First-principles data

Calculations on Cd2HgS2Se (P3m1) (under +1.6% of biaxial strain in the (0001) plane (on the ordered crystal's own axes)) with DFT (PBE) yield a lattice constant a of 4.332 Å and a lattice constant c of 10.33 Å.
With PET-MAD-S 1.6 (machine-learned potential), we obtain for ordered Ba₀.₅Ca₀.₅Si₂ (C222₁) a lowest optical phonon at the zone centre (negative if imaginary) of 70.44 cm⁻¹.
Calculations on a (010)-oriented GeSi₂ surface (Imma) (11.7 Å film, hydrogen-capped) with DFT (PBE) yield a calculated band gap of 0.93 eV.
Calculations on a (001) film of NiCu6 (about 8 Å thick ({311} on the underlying cubic axes), with Au for the outermost Cu) with r2SCAN meta-GGA yield a calculated band gap of 0.00 eV.
In the lab, ZnSe (phase not stated) shows an ionisation energy of 6.82 eV (photothreshold). With r2SCAN meta-GGA, we obtain for a (10-10)-oriented 4H-ZnSe surface (P6₃mc) (10.4 Å film) an ionization potential of 5.82 eV.
With DFT (PBEsol), we obtain for a (010)-oriented FeCoB₂ surface (Pmc2₁) (7.8 Å film) a work function of 4.78 eV.
Calculations on substitutional Te on the I site (Te_{I}) in InVP₂I₂ (P-6m2) (1 in 8) with DFT-LDA (remark: doubtful: it includes the strain energy of another functional's geometry) yield a substitution energy of 1.07 eV.
With DFT-LDA, we obtain for TaVC2 (R-3m) a density of states within about 0.4 eV of the Fermi level of 0.417 states/eV per atom.
With DFT (PBE), we obtain for neutral Li in an interstitial position (Liᵢ) in willemite-II Si₃N₄ (28-atom cell) a largest shift of a host atom of 0.211 Å.
Calculations on substitutional Se on the S site (Se_{S}) in CoS₂ (Pa-3) (6.25% Se) with DFT (PBEsol) (remark: doubtful) yield a net spin moment of the cell of 6.043 μB.
With PBE+D3(BJ), we obtain for P substituting for S (next to 3 Mo) in VMoS2Se2 (P3m1) (1 in 8) a lattice constant a of 3.226 Å, a lattice constant c of 11.95 Å, a mean distance from the doped site to its 3 nearest neighbours of 2.408 Å and a change in volume per atom of -0.806 %.
With DFT (PBEsol), we obtain for neutral Cu in an interstitial position (Cuᵢ) in ordered Ga₀.₂Al₀.₈P (Cm) (30-atom cell) a largest shift of a host atom of 0.061 Å.